| Compound | Symmetry | Functional | Volume [Å³ per atom] |
|---|---|---|---|
| YSc₃O₆ | #11 | r²SCAN | 11.5 |
| BCN | #8 | r2SCAN+rVV10 | 8.8 |
| W₅O₁₂ | #60 | r2SCAN+U | 18.4 |
| Ga₃N₂ | #115 | r²SCAN | 13.0 |